DFT (LDA) run on HfZrAs₃Se (P4mm, no. 99) finished: lowest optical phonon at the zone centre (negative if imaginary) = 94.84 cm⁻¹
DFT-PBEsol run on NaSb (P4/mmm, no. 123), lattice parameters set to NaBi values finished: lowest optical phonon at the zone centre (negative if imaginary) = 95.44 cm⁻¹